| formula | case | method | remark | result |
|---|---|---|---|---|
| polar o-phase (Pca21) ZrO2 (011) film with 4 layers of metal ions and vacuum on both sides | without surface passivation, polar axis along [001], surfaces designated by the film's polarization as cut | r2SCAN+rVV10 | this method missed its lab check; the film left that phase as it relaxed, and what it became depends on the search | Δd_1,2/d_bulk (cation layers counted from the positive-polarization face) -39.8 %; Δd_2,3/d_bulk (cation layers counted from the positive-polarization face) 47.4 %; Δd_3,4/d_bulk (cation layers counted from the positive-polarization face) -39.9 % |
| isolated slab with 2 metal-atom layers built from bulk P21/c HfO2 in the (001) orientation | H2O uptake: 2 per 26 Å² per face | r2SCAN+rVV10 | not checked against measurements | expansion (+) or contraction (−) of the 1–2 cation layer spacing relative to bulk (numbering starts at the outermost layer, both faces averaged) 1.9 % |